1. triclinic EuBO₃: DFT-r2SCAN electrons per atom (filled shells, Eu 5d) 1.1, band centre from the valence band top (filled shells, Eu 5d) -3.50 eV, electrons per atom (filled shells, Eu 4f) 6.2, band centre from the valence band top (filled shells, Eu 4f) -1.10 eV, electrons per atom (filled shells, B 2p) 1.0, band centre from the valence band top (filled shells, B 2p) -4.64 eV